* bare Cu(111), reaction Hf(NO3)4 → HfN4O12* (with its ring open) at a full inhibitor layer of aniline (bound by aniline → C6H6N* + ½ H2; 5.4 per nm²), 1.48 nm² cell: optB88-vdW//r²SCAN+rVV10 (remark: not checked against measurements; a surface atom is drawn up, over an unknown barrier) reaction energy (from the separated reactants to the adsorbed products) -0.31 eV
* Yb-substituted m-phase ZrO2 (P21/c) with an Yb cation fraction of 18.8% and a compensating O-vacancy fraction of 4.69%, 0 GPa, Zr26Yb6O61 quasirandom supercell, single configuration: r2SCAN (remark: not checked against measurements; the monoclinic phase is strongly distorted) mean optical permittivity 4.61
* SiH2 on Si(100)-(2×1) where every dimer carries one OH on one atom and one H on the other, the OH always on the same side of the row, molecular adsorbate, areal density 0.85 nm⁻²: rev-vdW-DF2//r²SCAN+rVV10 (remark: not checked against measurements; at best metastable, as a reacted form is lower in r2SCAN+rVV10) adsorption energy (negative if bound) -1.45 eV
* initially bare monoclinic HfO2 (-111) surface after exchanging 6.9 O nm⁻² for 2 Br apiece, periodic surface cell, 1.31 nm² in area: r²SCAN+rVV10 (remark: a rebuilt layer, which a real surface needn't reach) mean Bader charge before the modification (surface Hf bonded to 2 Br of the added atoms) 2.69 e, mean Bader charge after the modification (surface Hf bonded to 2 Br of the added atoms) 2.61 e, mean length of the intact back bonds to O before the modification (surface Hf bonded to 2 Br of the added atoms) 2.149 Å, mean length of the intact back bonds to O after the modification (surface Hf bonded to 2 Br of the added atoms) 2.082 Å
* N_O defect in a-In-Ga-Zn-O with a cation ratio of In:Ga:Zn = 10:1:1, fourfold O site in the pristine host with Ga at 1.86 Å and In at 2.18, 2.24 and 2.28 Å, EF = EC, ½N2 and ½O2 as references: HISS (remark: a learned potential made the glass; not checked against measurements, and a related check on crystals missed; one site in one model) formation energy (charge +1) 6.14 eV, formation energy (charge -1) 3.47 eV
* Rh (Fm-3m), Ru on Rh's site at the intrinsic stacking fault on (111): r2SCAN (remark: this method missed its lab check) change in the fault energy per 1% of sites (estimated for a dilute random solution) -4.7 mJ/m²
* α-quartz SiO2(0001) with 9.7 geminal silanols per nm², F atom (bonded to B; one of 3 alike) of intact adsorbed BF3, coverage 0.70 per nm²: r²SCAN on r²SCAN+rVV10 geometries Bader charge of F (ground state) -0.84 e, Bader charge of F (with the core hole, counting its charge) -0.01 e, adsorbate's gain of Bader electrons with the core hole (which overstates the charge transfer) 0.09, range of the initial-state F 1s shifts over the like atoms (highest less lowest) 0.56 eV
* glassy GaF3, top Ga atom (originally bonded to 5 F) carrying 2 Cl (the surface has 2 F fewer), periodic surface cell, 1.39 nm² in area: r²SCAN+rVV10 (remark: a state may be metastable; one site of one small amorphous model) Bader charge of the Ga atom 1.95 e, total Bader charge of the ligands -1.06 e, outward displacement of the Ga atom 0.18 Å, length of the Ga atom's shortest bond to the surface 1.85 Å, number of the Ga atom's remaining bonds to the surface 3
* amorphous InGaZnO4 (cooled at 270 K/ps), O atom (neighbours Ga at 1.85 Å (which has 4 O), Ga at 1.90 Å (4 O), Ga at 1.98 Å (5 O)), defect-free, quenched sample 6: r²SCAN ΔSCF (remark: not checked against measurements; a learned potential made the glass) core-level O 1s binding-energy shift (relative to its element's mean in the defect-free film) 0.29 eV
* Li2PdH2 (I4/mmm), r2SCAN structure: HSE06 mean Fermi velocity 8.68 ×10⁵ m/s
* a Ta vacancy in a stack of monoclinic HfO2(001) between TaC(001) electrodes, in the electrode's outer plane at interface 1, at a site bonded to 5 C + 1 O, 7.5×10¹³ per cm²: r2SCAN (remark: one site in one model; only its sign was checked against measurements) shift of the electron barrier (positive if the effective work function rises) 0.15 eV
* trigonal GeILa (P-3m1, no. 164), r2SCAN-relaxed structure: HSE06 + Boltzmann transport with a constant mean free path (remark: the same calculation in r2SCAN missed its lab check; without dispersion, so weakly bound layers or chains may lie too far apart; so anisotropic that a polycrystal's value can lie far from the mean; numerically unsure, as it hardly conducts in one direction) ordinary weak-field Hall coefficient at 295 K (negative if electron-like) (field along a) -17.7 ×10⁻¹⁰ m³/C, ordinary weak-field Hall coefficient at 295 K (negative if electron-like) (field along c) -16.1 ×10⁻¹⁰ m³/C, ordinary weak-field Hall coefficient at 295 K (negative if electron-like) (averaged over directions) -17.2 ×10⁻¹⁰ m³/C